{"formula": "CdZn2SSe2(100) surface", "sg": "I-4m2", "case": "6.0 Å film", "xc": "HSE06 hybrid DFT", "ionization potential [eV]": 6.15}
{"formula": "RbMgCrF6", "sg": "P312", "case": "(11-20) surface, 7.8 Å film", "xc": "HSE06 hybrid DFT", "ionization potential [eV]": 8.25}
{"formula": "RbO4I(001) surface", "sg": "I41/a", "case": "6.5 Å film", "xc": "MVS", "ionization potential [eV]": 8.17}
{"formula": "CsThS2F(010) surface", "sg": "P21/m", "case": "4.2 Å film", "xc": "HSE06 hybrid DFT", "ionization potential [eV]": 5.45}
{"formula": "Li2ZrO3 (lithium metazirconate)", "sg": "Cmmm", "case": "(100) face, 6.3 Å film", "xc": "HSE06 hybrid DFT", "ionization potential [eV]": 5.35}
{"formula": "Y2Ti2O5S2 (YTOS)", "sg": "I4/mmm", "case": "(101) face, 7.4 Å film", "xc": "HSE06 hybrid DFT", "ionization potential [eV]": 5.54}
{"formula": "SnGe2Si2(110) surface", "sg": "C2/m", "case": "8.0 Å film, hydrogen-capped", "xc": "N12", "ionization potential [eV]": 4.59}
{"formula": "FeSeS(010) surface", "sg": "P21/c", "case": "13.8 Å film", "xc": "HSE06 hybrid DFT", "remark": "doubtful: the k-points may have missed a band edge, or a crossing of bands", "ionization potential [eV]": 5.57}
{"formula": "InSbSe", "sg": "Cm", "case": "nanosheet, 2 layers", "xc": "HSE03", "remark": "doubtful", "ionization potential [eV]": 5.04}
{"formula": "Pb2ZnO2Cl2", "sg": "C2/m", "case": "nanosheet, 2 layers", "xc": "DFT-LDA", "ionization potential [eV]": 5.91}
{"formula": "CsNaTe", "sg": "P4/nmm", "case": "(100) surface, 10.5 Å film", "xc": "HISS", "ionization potential [eV]": 4.21}
{"formula": "In2Te", "sg": "P-3m1", "case": "(0001) surface, 5.5 Å film", "xc": "MGGAC", "ionization potential [eV]": 4.88}